## dissociation of adsorbed CH2NH into adsorbed CH2 and NH on the Al-terminated Al3Ti(110) surface
harmonic transition-state theory on r2SCAN+rVV10//rev-vdW-DF2 results
remark: the same calculation in rev-vdW-DF2 missed its lab check on barriers
log10 of the forward rate constant in s⁻¹ (200 °C): 4.2
log10 of the forward rate constant in s⁻¹ (300 °C): 5.8
log10 of the forward rate constant in s⁻¹ (400 °C): 7.0
log10 of the backward rate constant in s⁻¹ (300 °C, per site at unit coverages): -6.1
log10 of the reaction probability per collision from the gas (300 °C): 0.0

## gaseous CFCl2I, name: dichlorofluoroiodomethane
PBE0-D3(BJ)//ωB97X-D3(BJ) results
vertical ionization energy: 9.86 eV
adiabatic ionization energy: 9.74 eV

## (0001) facet of a graphite crystal, one impact of a neutral 48 eV Ar atom, incident along the normal, on a line that passes 0.70 Å from C at the top and 0.72 Å from C at the top, slab at 0 K, at the moment of the greatest force on the projectile
DFT (r2SCAN) results
remark: not checked against measurements; one trajectory, not a mean
potential energy (relative to the slab at rest and the projectile far away): 21.10 eV

## aqueous equilibrium [CdCl3(H2O)3]⁻ + Cl⁻ ⇌ [CdCl4]²⁻ + 3 H2O
PBE0-D3(BJ)/SMD//B3LYP-D4 with no outer waters results
remark: the same calculation in ωB97M-V/SMD missed its lab check; the method's mean absolute error on like measurements is 8.8 log units
log10 of the binding constant at 25 °C: 11.6

## bulk solid Zr(C12H22N2Si2)2, C2/c molecular crystal with 2 formula units in the primitive unit cell
rev-vdW-DF2 results
density: 1.266 g/cm³
lattice constant along the unique axis: 14.067 Å

## gaseous OsMe, name: methylosmium
binary-encounter-Bethe (BEB) theory on Hartree-Fock orbitals with an ωB97M-V threshold results
remark: not checked against measurements; Hartree-Fock's electronic state may differ from DFT's
peak total electron-impact ionization cross section: 9.43 Å²
electron energy at the peak of the ionization cross section: 66 eV

## Zr5Sn3Si (P6_3/mcm), r2SCAN-optimized geometry
hybrid DFT (HSE06) results
mean Fermi velocity: 4.48 ×10⁵ m/s

## the gas-phase dissociative ionization e⁻ + ZrCl2I → ZrCl2 + I⁺ + 2 e⁻
ωB97M-V//ωB97X-D3(BJ) results
remark: not checked against measurements; includes a large, rough spin-orbit shift
thermochemical threshold energy at 0 K: 14.01 eV

## clean (100) facet of TiN, ordered monolayer of the amine C8H19N (R-NH2 → RNH2*, R = octyl), packing density 3.74 molecules/nm², 1 per supercell
rev-vdW-DF2 results
remark: not checked against measurements
reaction energy per molecule (from the uncoated surface and the gas, negative if favourable): -1.42 eV
reaction energy per area (from the uncoated surface and the gas, negative if favourable): -5.3 eV/nm²
work function of the uncoated surface: 3.20 eV

## a-Si3N4 slab terminated by NH2 (4.3 nm⁻²) and NH (4.3 nm⁻²), reaction N-H* + MoCp2H2 → N-MoH(C5H5)2* + H2 (MoCp2H2 = bis(cyclopentadienyl)dihydridomolybdenum), in-plane cell area 1.16 nm²
ωB97M-V//r2SCAN+rVV10 results
remark: not checked against measurements; its edge-sharing tetrahedra may be unusually reactive; one patch of a glass that a learned potential made; the slab has a lower form
reaction energy (from the separated reactants to the adsorbed products): -0.05 eV
reaction energy (from the separated reactants to the separated products): 0.09 eV
reaction energy (from the separated reactants to the separated products, with the surface annealed): -0.08 eV
desorption energy of the gaseous product: 0.14 eV

## H⁺ fragment ion production via e⁻ + CuH2 → CuH + H⁺ + 2e⁻ in the gas phase
PBE0-D3(BJ)//ωB97X-D3(BJ) results
remark: not checked against measurements
thermochemical threshold energy at 0 K: 14.96 eV

## the gas-phase ligand exchange Ru(C2H5)Cp(CO)2 + AlH3 → RuHCp(CO)2 + AlH2(C2H5)
ωB97X-D3(BJ) results
activation entropy at 298 K and 1 bar (from separated reactants, singlet path): -157.7 J/(mol K)
zero-point contribution to the activation enthalpy (from separated reactants, singlet path): 5.3 kJ/mol

## cyclo[CH2CH2CH2CH2CHCH]* on Si-terminated tetragonal MoSi2(112)
rev-vdW-DF2 results
remark: this method missed its lab check on binding energies
harmonic free energy of adsorption at 10 Pa (200 °C): 0.11 eV
harmonic free energy of adsorption at 10 Pa (300 °C): 0.39 eV
harmonic free energy of adsorption at 10 Pa (400 °C): 0.66 eV

## an adatom of Br on free-standing monolayer 2H-WS2
hybrid DFT (HSE06) results
remark: not checked against measurements
binding energy of the free neutral atom to the sheet (positive if bound): 0.37 eV

## gaseous NbEtF4, name: ethyltetrafluoroniobium
B2GP-PLYP-D3(BJ)//ωB97X-D3(BJ) results
remark: not checked against measurements
vertical ionization energy: 10.71 eV
adiabatic ionization energy: 9.32 eV
vertical electron affinity: 0.87 eV
adiabatic electron affinity: 1.60 eV
anion vertical detachment energy: 2.08 eV

## SiI4* → SiI3* + I* on the Si-terminated C54-TiSi2(111) surface
optB88-vdW//rev-vdW-DF2 results
remark: the same calculation in rev-vdW-DF2 missed its lab check; the saddle is mainly another motion than the bond's breaking
activation barrier from the adsorbed reactant: 0.09 eV
energy of the transition state relative to the gas-phase reactant: -0.79 eV

## Al impurity replacing Hf at the 180° DW on (010) in the polar o-phase (Pca2_1) of HfO2, with the tetragonal pattern reversed and the polar layers in register, which is locally Pbca, at +1% biaxial strain across the polar axis, charge -1, defect at (0, 0, 0) of the non-polar parent's cell, one defect per 53 Å² of wall, wall moving with oxygen crossing the cation plane
PBEsol on r2SCAN+rVV10 geometries results
remark: not checked against measurements
barrier for the same area of wall without the defect: 0.836 eV

## (101) surface of α-cristobalite SiO2 with a single-silanol density of 4.9 nm⁻², Zr atom (bonded to 4 Br, and to 2 O of the surface) of intact adsorbed ZrBr4, coverage 0.61 × 10¹⁴ cm⁻²
HSE06 ΔSCF on r2SCAN+rVV10 geometries results
remark: its lab check passed, but had no case like this; its calibration, in a metal, may not carry over; less sure for a transition metal in a compound
core-level Zr 3d5/2 binding energy (from the vacuum level of the adsorbate-free surface, calibrated to one measured line): 188.31 eV

## gas-phase silylation reaction AlH(CH3)2 + Si2H6 → AlH(SiH3)(CH3) + SiH3CH3
r2SCAN-D4//ωB97X-D3(BJ) results
remark: not checked against measurements
activation enthalpy at 298 K (from separated reactants, singlet path): 109.3 kJ/mol

## tetragonal (P42/nmc) HfO2 with Sc on 3.12% of the cation sites and H on 1.56% of the anion sites, stress-free, one quasi-random Hf31ScO63H cell
r2SCAN+rVV10 results
mean Bader charge of Sc: 2.11 e
mean Bader charge of Hf: 2.74 e
mean Bader charge of O: -1.37 e
mean Bader charge of H: -0.64 e

## reaction Al(CH3CH(CH2)CH3)Cl* → AlCl* + CH3CH(CH2)CH3* on Al-terminated θ-CuAl2(001)
harmonic transition-state theory on r2SCAN+rVV10//rev-vdW-DF2 results
remark: the same calculation in rev-vdW-DF2 missed its lab check on barriers
log10 of the forward rate constant in s⁻¹ (200 °C): 5.5
log10 of the forward rate constant in s⁻¹ (300 °C): 6.8
log10 of the forward rate constant in s⁻¹ (400 °C): 7.7
log10 of the backward rate constant in s⁻¹ (300 °C, per site at unit coverages): 10.5

## CoSi2 (Fm-3m), stoichiometric compound
RPBE + transition-state theory with r2SCAN vibrations results
remark: the same calculation in r2SCAN missed its lab check on diffusion in compounds; a lower path may exist
Arrhenius activation energy at 300 °C of the net-transport (not tracer) diffusivity of Co: 2.93 eV

## Al5W (P6322), (10-11) top surface, current in that plane and perpendicular to [-12-10], single crystal with fully diffuse surfaces
r2SCAN + a Boltzmann size-effect model results
remark: not checked against measurements; its bulk resistivity comes from a calculation that missed its lab check
square-wire resistivity at 295 K (5 nm wide): 74.6 μΩ cm
square-wire resistivity at 295 K (10 nm wide): 43.4 μΩ cm
square-wire resistivity at 295 K (20 nm wide): 27.7 μΩ cm

## CO2 on am-HfO2 with a surface OH concentration of 6.7×10¹⁴ cm⁻², coverage 0.84 per nm², reacted: CHO3 (with OH from the surface, on Hf)
HSE06-D3//r2SCAN+rVV10 results
remark: not checked against measurements; one small patch, and a learned potential made the glass; other products may be lower
reactive adsorption energy from the gas (negative if exothermic): -0.75 eV

## gaseous SeMe(SH)⁻, doublet, anion of: methyl(sulfanyl)selenium
ωB97X-D3(BJ) results
Se-C distance: 1.951 Å
Se-S distance: 2.823 Å
C-Se-S angle: 88 degrees

## dissociative electron attachment to gas-phase Sn(O2CH) giving Sn⁻ + O2CH
B2GP-PLYP-D3(BJ)//ωB97X-D3(BJ) results
remark: not checked against measurements
thermochemical threshold energy at 0 K: 3.15 eV

## HfCo2Si2 (I4/mmm)
LAK results
remark: not checked against measurements
product ρλ of resistivity and mean free path (constant mean free path, along a): 17.5 ×10⁻¹⁶ Ω m²
product ρλ of resistivity and mean free path (constant mean free path, along c): 9.00 ×10⁻¹⁶ Ω m²
product ρλ of resistivity and mean free path (constant mean free path, averaged over directions): 13.3 ×10⁻¹⁶ Ω m²

## polar o-Hf0.5Zr0.5O2 with 18.8% of the cations replaced by Y and 4.69% of the O sites left vacant as compensation, 0 GPa, Hf13Zr13Y6O61 quasirandom supercell, single configuration
DFT (PBEsol) results
remark: the polar phase is strongly distorted; a more distorted form of the stress-free polar phase is lower
mean static permittivity (at fixed strain): 26.8
static permittivity along the long axis a (at fixed strain): 22.2
static permittivity along b (at fixed strain): 25.6
static permittivity along the polar axis c (at fixed strain): 32.5

## amorphous InGaZnO4 of low density (5.24 g/cm³), In atom (neighbours O at 2.08, 2.10, 2.14, 2.20, 2.46 and 2.61 Å; nearest metal Ga at 3.03 Å; 4.34 Å from the defect) at an O vacancy (charge +1; the missing O was bonded to 2 In and 1 Zn; nearest metals Zn at 1.9 Å, In at 2.3 Å, In at 2.5 Å, Ga at 3.1 Å and Ga at 3.8 Å)
HSE06 on r2SCAN geometries results
remark: not checked against measurements; a learned potential made the glass; this method's Ga and In couplings were 30 to 70% too small in two measured radicals; the isotropic part lacks core polarization; this form is never the stable one in HSE06
isotropic ¹¹⁵In hyperfine coupling: 157 MHz
principal ¹¹⁵In hyperfine value (smallest in size): 153 MHz
principal ¹¹⁵In hyperfine value (middle in size): 153 MHz
principal ¹¹⁵In hyperfine value (largest in size): 165 MHz

## gaseous MoO(N(SiH3)2)F3
ωB97X-D3(BJ) results
dipole moment: 4.35 D

## the aqueous equilibrium C2H7NO ⇌ C2H6NO⁻ + H⁺, ligand, in any protonation state: ethanolamine
ωB97M-V/SMD//B3LYP-D4 with 12 explicit outer waters plus a DLPNO-CCSD(T) correction found without them results
remark: the method's mean absolute error on like measurements is 1.0 log units
pKa at 25 °C: 14.7

## gas-phase reaction [CuH]2 → 2 CuH
a collision-limit estimate on r2SCAN-D4//PBE0-D3(BJ) results
remark: not checked against measurements
log10 of an upper bound on the high-pressure rate constant in s⁻¹ (200 °C): -0.7
log10 of an upper bound on the high-pressure rate constant in s⁻¹ (300 °C): 2.1
log10 of an upper bound on the high-pressure rate constant in s⁻¹ (400 °C): 4.0